Simulation summary

Q: What does DFT (PBEsol) give for the band of the O-H stretch of weakly hydrogen-bonded OH bonded to Si (the lower in wavenumber of 2 such; one mode per cell) at the reacting site before the step O-H* + Ir(EtCp)(cod) → O-Ir(cod)* + EtCpH (cod = 1,5-cyclooctadiene) on α-cristobalite SiO2(101) surface with 4.9 single silanol groups per nm² (A_cell = 1.6 nm²) (remark: such values missed their lab check in r2SCAN+rVV10)?
A: The ν̃_harm is 3493 cm⁻¹.